Within mTASK, lutetium tantalate (LuTaO₄) in I4₁/a (remark: doubtful) is found to have a mean electron effective mass of 2.25 electron masses.
Li5BiF8 in C2/m was studied in SOGGA11 (remark: doubtful), where its mean electron effective mass equals 1.66 electron masses.
BeCd₃Te₃S in Cm was studied in vdW-DF3-opt2, where its mean electron effective mass equals 0.10 electron masses.
Within DFT (PBEsol), CaMgSe₂ in R3m is found to have a mean electron effective mass of 0.73 electron masses.